Calculated properties

Q: What does r2SCAN + T-matrix and Boltzmann transport give for the point defect B_Mg in MgO (magnesium oxide) [Fm-3m] (defect charge +1, B in a relaxed off-site position, scattering by free carriers excluded) (remark: this method missed its lab check on dopants that give free carriers; the defect's scattering is probably a little low)?
A: The threshold defect concentration (lowering the lattice thermal conductivity at 300 K by 10%) is 2.9e+19 cm⁻³ and the threshold defect concentration (lowering the lattice thermal conductivity at 300 K by 50%) is 4.6e+20 cm⁻³.

Task: estimate the PBEsol (partly with r2SCAN force constants) + T-matrix and Boltzmann transport result for the point defect Sn_Al in cubic aluminum phosphide (q = +1, without phonon-carrier scattering) (remark: the same calculation in r2SCAN missed its lab check on dopants that give free carriers; the defect's scattering is probably a little low).
Answer: threshold defect concentration (lowering the lattice thermal conductivity at 300 K by 10%) 2.8e+18 cm⁻³ and threshold defect concentration (lowering the lattice thermal conductivity at 300 K by 50%) 8.4e+19 cm⁻³

Q: What does r2SCAN + T-matrix and Boltzmann transport give for the point defect Be_Al in AlSb (aluminum antimonide) [F-43m] (q = -1, without phonon-carrier scattering) (remark: this method missed its lab check on dopants that give free carriers; the defect's scattering is probably a little low)?
A: The threshold defect concentration (lowering the lattice thermal conductivity at 300 K by 10%) is 2.6e+19 cm⁻³ and the threshold defect concentration (lowering the lattice thermal conductivity at 300 K by 50%) is 5.1e+20 cm⁻³.

Q: What does HSE06 (partly with r2SCAN force constants) + T-matrix and Boltzmann transport give for the point defect Al_In in bixbyite indium oxide [Ia-3] (neutral defect on the S6 indium site) (remark: the same calculation in r2SCAN missed its lab check)?
A: The threshold defect concentration (lowering the lattice thermal conductivity at 300 K by 10%) is 2.2e+20 cm⁻³.

Q: What does r2SCAN + T-matrix and Boltzmann transport give for the point defect Cd_Zn in wurtzite zinc oxide (charge state 0, orientational average) (remark: this method missed its lab check)?
A: The threshold defect concentration (lowering the lattice thermal conductivity at 300 K by 10%) is 1.6e+19 cm⁻³ and the threshold defect concentration (lowering the lattice thermal conductivity at 300 K by 50%) is 3.8e+20 cm⁻³.

Q: What does HSE06 (partly with r2SCAN force constants) + T-matrix and Boltzmann transport give for the point defect Mn_In in zincblende indium phosphide (q = -1, 5 unpaired spins, without phonon-carrier scattering) (remark: the same calculation in r2SCAN missed its lab check on dopants that give free carriers; the defect's scattering is probably a little low; leaves out scattering by the defect's spin or reorientation; the change in the bonds probably reaches beyond the atoms calculated)?
A: The threshold defect concentration (lowering the lattice thermal conductivity at 300 K by 10%) is 1e+19 cm⁻³ and the threshold defect concentration (lowering the lattice thermal conductivity at 300 K by 50%) is 1.4e+20 cm⁻³.

Task: estimate the r2SCAN + T-matrix and Boltzmann transport result for Mg on In's site in zinc-blende InAs [F-43m] (charge -1, no free-carrier scattering) (remark: this method missed its lab check on dopants that give free carriers; the defect's scattering is probably a little low; the change in the bonds probably reaches beyond the atoms calculated; the host's gap nearly or wholly closes in this functional).
Answer: threshold defect concentration (lowering the lattice thermal conductivity at 300 K by 10%) 2.4e+19 cm⁻³ and threshold defect concentration (lowering the lattice thermal conductivity at 300 K by 50%) 3.7e+20 cm⁻³

Q: What does r2SCAN + T-matrix and Boltzmann transport give for the point defect In_Ge in diamond-cubic germanium (q = -1, without phonon-carrier scattering) (remark: this method missed its lab check on dopants that give free carriers)?
A: The threshold defect concentration (lowering the lattice thermal conductivity at 300 K by 10%) is 1.7e+19 cm⁻³ and the threshold defect concentration (lowering the lattice thermal conductivity at 300 K by 50%) is 4.8e+20 cm⁻³.

Q: What does r2SCAN + T-matrix and Boltzmann transport give for interstitial Cu in cubic BAs [F-43m] (charge +1, no free-carrier scattering) (remark: this method missed its lab check on dopants that give free carriers)?
A: The threshold defect concentration (lowering the lattice thermal conductivity at 300 K by 10%) is 6.2e+17 cm⁻³ and the threshold defect concentration (lowering the lattice thermal conductivity at 300 K by 50%) is 6.6e+18 cm⁻³.

Task: estimate the HSE06 (partly with r2SCAN force constants) + T-matrix and Boltzmann transport result for the point defect Pb_Ga in wurtzite gallium nitride (+1 charge state, excluding phonon scattering by free carriers, isotropic average) (remark: the same calculation in r2SCAN missed its lab check on dopants that give free carriers; the defect's scattering is probably a little low; from a small supercell, whose images affect the defect strongly).
Answer: threshold defect concentration (lowering the lattice thermal conductivity at 300 K by 10%) 3.3e+18 cm⁻³ and threshold defect concentration (lowering the lattice thermal conductivity at 300 K by 50%) 6.4e+19 cm⁻³

Q: What does PBEsol (partly with r2SCAN force constants) + T-matrix and Boltzmann transport give for the point defect P_Hf in m-hafnium oxide (off-site P, q = +1, direction-averaged, carrier scattering not included) (remark: the same calculation in r2SCAN missed its lab check on dopants that give free carriers; the defect's scattering is probably a little low; the host's anharmonic force constants fit less well than usual)?
A: The threshold defect concentration (lowering the lattice thermal conductivity at 300 K by 10%) is 1.8e+19 cm⁻³ and the threshold defect concentration (lowering the lattice thermal conductivity at 300 K by 50%) is 2.6e+20 cm⁻³.

Q: What does PBEsol (partly with r2SCAN force constants) + T-matrix and Boltzmann transport give for interstitial F in alpha-Al2O3 [R-3c] (charge -1, no free-carrier scattering, averaged over directions) (remark: the same calculation in r2SCAN missed its lab check on dopants that give free carriers; the defect's scattering is probably a little low)?
A: The threshold defect concentration (lowering the lattice thermal conductivity at 300 K by 10%) is 5.3e+19 cm⁻³.

Q: What does HSE06 (partly with r2SCAN force constants) + T-matrix and Boltzmann transport give for the point defect B_Si in silicon-I (q = -1, without phonon-carrier scattering) (remark: the same calculation in r2SCAN missed its lab check on dopants that give free carriers)?
A: The threshold defect concentration (lowering the lattice thermal conductivity at 300 K by 10%) is 3.2e+19 cm⁻³ and the threshold defect concentration (lowering the lattice thermal conductivity at 300 K by 50%) is 7.3e+20 cm⁻³.

Q: What does PBEsol (partly with r2SCAN force constants) + T-matrix and Boltzmann transport give for the point defect Si_i in zincblende gallium phosphide (q = +2, without phonon-carrier scattering) (remark: the same calculation in r2SCAN missed its lab check on dopants that give free carriers; the defect's scattering is probably a little low; from a small supercell, whose images affect the defect strongly)?
A: The threshold defect concentration (lowering the lattice thermal conductivity at 300 K by 10%) is 6.7e+18 cm⁻³ and the threshold defect concentration (lowering the lattice thermal conductivity at 300 K by 50%) is 1e+20 cm⁻³.

Task: estimate the r2SCAN + T-matrix and Boltzmann transport result for the point defect S_C in zincblende silicon carbide (q = +2, without phonon-carrier scattering) (remark: this method missed its lab check on dopants that give free carriers; the defect's scattering is probably a little low; may not be converged in the phonon mesh).
Answer: threshold defect concentration (lowering the lattice thermal conductivity at 300 K by 10%) 9.7e+18 cm⁻³ and threshold defect concentration (lowering the lattice thermal conductivity at 300 K by 50%) 2.6e+20 cm⁻³

Q: What does r2SCAN + T-matrix and Boltzmann transport give for the point defect Mo_Ga in cubic gallium arsenide (q = -1, without phonon-carrier scattering) (remark: this method missed its lab check on dopants that give free carriers; the defect's scattering is probably a little low; the change in the bonds probably reaches beyond the atoms calculated)?
A: The threshold defect concentration (lowering the lattice thermal conductivity at 300 K by 10%) is 5.5e+19 cm⁻³ and the threshold defect concentration (lowering the lattice thermal conductivity at 300 K by 50%) is 8.1e+20 cm⁻³.

Q: What does PBEsol (partly with r2SCAN force constants) + T-matrix and Boltzmann transport give for the point defect Ta_In in ZnInGaO4 (indium gallium zinc oxide) [R3m] (ordered structure, charge state +2, phonon-carrier scattering neglected, directionally averaged) (remark: the same calculation in r2SCAN missed its lab check on dopants that give free carriers; the defect's scattering is probably a little low; the real, disordered material conducts heat much less well)?
A: The threshold defect concentration (lowering the lattice thermal conductivity at 300 K by 10%) is 4e+19 cm⁻³ and the threshold defect concentration (lowering the lattice thermal conductivity at 300 K by 50%) is 9.1e+20 cm⁻³.

Q: What does r2SCAN + T-matrix and Boltzmann transport give for the point defect Ru_B in zincblende boron phosphide (q = +1, without phonon-carrier scattering) (remark: this method missed its lab check on dopants that give free carriers)?
A: The threshold defect concentration (lowering the lattice thermal conductivity at 300 K by 10%) is 1e+18 cm⁻³ and the threshold defect concentration (lowering the lattice thermal conductivity at 300 K by 50%) is 3e+19 cm⁻³.

Task: estimate the HSE06 (partly with r2SCAN force constants) + T-matrix and Boltzmann transport result for the point defect P_N in wurtzite aluminum nitride [P6_3mc] (charge state +1, 1 unpaired electron, free-carrier scattering neglected, directionally averaged) (remark: the same calculation in r2SCAN missed its lab check on dopants that give free carriers; the defect's scattering is probably a little low; leaves out scattering by the defect's spin or reorientation).
Answer: threshold defect concentration (lowering the lattice thermal conductivity at 300 K by 10%) 2.7e+18 cm⁻³ and threshold defect concentration (lowering the lattice thermal conductivity at 300 K by 50%) 4.5e+19 cm⁻³

Q: What does r2SCAN + T-matrix and Boltzmann transport give for the point defect H_N in hexagonal indium nitride (+2 charge state, excluding phonon scattering by free carriers, isotropic average) (remark: this method missed its lab check on dopants that give free carriers; the defect's scattering is probably a little low; rough, as an atom is too loosely held to be harmonic)?
A: The threshold defect concentration (lowering the lattice thermal conductivity at 300 K by 10%) is 2.2e+18 cm⁻³ and the threshold defect concentration (lowering the lattice thermal conductivity at 300 K by 50%) is 3.6e+19 cm⁻³.

Q: What does HSE06 (partly with r2SCAN force constants) + T-matrix and Boltzmann transport give for the point defect Mg_i in C (carbon) [Fd-3m] (charge state q = 0) (remark: the same calculation in r2SCAN missed its lab check; from a small supercell, whose images affect the defect strongly)?
A: The threshold defect concentration (lowering the lattice thermal conductivity at 300 K by 10%) is 1.1e+18 cm⁻³ and the threshold defect concentration (lowering the lattice thermal conductivity at 300 K by 50%) is 1.4e+19 cm⁻³.

Task: estimate the HSE06 (partly with r2SCAN force constants) + T-matrix and Boltzmann transport result for the point defect Si_i in zincblende aluminum arsenide [F-43m] (q = +2, without phonon-carrier scattering) (remark: the same calculation in r2SCAN missed its lab check on dopants that give free carriers; the defect's scattering is probably a little low).
Answer: threshold defect concentration (lowering the lattice thermal conductivity at 300 K by 10%) 1.7e+18 cm⁻³ and threshold defect concentration (lowering the lattice thermal conductivity at 300 K by 50%) 2.6e+19 cm⁻³

Task: estimate the HSE06 (partly with r2SCAN force constants) + T-matrix and Boltzmann transport result for the point defect Ta_Ga in alpha-gallium oxide (+2 charge state, excluding phonon scattering by free carriers, isotropic average) (remark: the same calculation in r2SCAN missed its lab check on dopants that give free carriers; the defect's scattering is probably a little low).
Answer: threshold defect concentration (lowering the lattice thermal conductivity at 300 K by 10%) 4.5e+19 cm⁻³ and threshold defect concentration (lowering the lattice thermal conductivity at 300 K by 50%) 8.8e+20 cm⁻³

Q: What does PBEsol (partly with r2SCAN force constants) + T-matrix and Boltzmann transport give for the point defect P_Ge in zincblende GeSi (ordered host, defect in charge state +1, excluding free-carrier scattering) (remark: the same calculation in r2SCAN missed its lab check on dopants that give free carriers; the real, disordered material conducts heat much less well)?
A: The threshold defect concentration (lowering the lattice thermal conductivity at 300 K by 10%) is 2.4e+19 cm⁻³ and the threshold defect concentration (lowering the lattice thermal conductivity at 300 K by 50%) is 3.8e+20 cm⁻³.